tantalum disilicide in I4/mmm, (110) face, thickness t = 9.3 Å / PBEsol / work function Φ: 4.17 eV [experiment: TaSi2 (P6222): work function = 4.71 eV (298 K)]
Zr$_2$HfGeO$_8$ in I-4 / HSE06@PBE / computed largest energy gap near the Fermi level: 6.264 eV / computed gap between the highest occupied and lowest unoccupied levels: 6.264 eV
NbAl in P-6m2, (11-20) face, thickness t = 7.3 Å / PBE (remark: doubtful) / electronic DOS in a window of about ±0.2 eV centered on the Fermi energy: 0.845 states/eV per atom
arsenic telluride in C2/m, sheet, 3-layer / PBE+D3 / valence band maximum below the vacuum level: 4.71 eV